{"formula": "YRu2Ga2C", "sg": "P4/mmm", "xc": "DFT (LDA)", "density of states within about 0.4 eV of the Fermi level [states/eV per atom]": 0.459}
{"formula": "hexagonal yttrium zinc telluride (Y6ZnTe2)", "sg": "P-62m, hexagonal", "xc": "DFT (LDA)", "density of states within about 0.4 eV of the Fermi level [states/eV per atom]": 1.272}
{"formula": "monoclinic ZnCoSr2O2Se2", "sg": "Cm, monoclinic", "case": "neutral O self-interstitial, vs. pure elements, 32 atoms/cell", "xc": "DFT (PBEsol)", "formation energy [eV]": -0.94}
{"formula": "Gd2Ti2O7", "sg": "Fd-3m", "case": "V substituting for Ti, 1 in 8", "xc": "M06-SX", "computed gap between filled and empty levels [eV]": 3.672, "net spin moment of the cell [μB]": 57, "largest spin moment on one atom [μB]": 6.887}